Calculated properties

| Formula | System | Functional | Remark | Result |
|---|---|---|---|---|
| amorphous multicomponent oxide with In, Ga and Zn cations in a mole ratio of 1:3:6 | metal with a share of the trapped electrons at interstitial H (charge -1; with two electrons trapped on metals) | DFT-r2SCAN | such values missed their lab check; a learned potential made the glass; some sites may ionize in a larger cell; most sites include a lasting rearrangement of the glass; most sites are probably less stable than at charge +1 | size of the quadrupole coupling C_Q of ⁶⁷Zn (mean over 29 sites where that is Zn) 20.5 MHz; size of the quadrupole coupling C_Q of ⁶⁷Zn (lowest of 29 sites where that is Zn) 6.9 MHz; size of the quadrupole coupling C_Q of ⁶⁷Zn (highest of 29 sites where that is Zn) 41.2 MHz; scatter (1σ) of the size of the quadrupole coupling C_Q of ⁶⁷Zn (over 29 sites where that is Zn) 7.7 MHz |
| amorphous In-Ga-Zn oxide (In:Ga:Zn = 4:2:3) | nearest metal to an H on metal at an O vacancy holding one H (charge -1; with two electrons trapped on metals) | HSE06 on r2SCAN geometries | such values missed their lab check; a learned potential made the glass; most sites may ionize in a larger cell; most sites are probably less stable than at charge +1 | size of the quadrupole coupling C_Q of ⁶⁷Zn (mean over 8 sites where that is Zn) 22.0 MHz; size of the quadrupole coupling C_Q of ⁶⁷Zn (lowest of 8 sites where that is Zn) 14.7 MHz; size of the quadrupole coupling C_Q of ⁶⁷Zn (highest of 8 sites where that is Zn) 32.5 MHz; scatter (1σ) of the size of the quadrupole coupling C_Q of ⁶⁷Zn (over 8 sites where that is Zn) 6.2 MHz |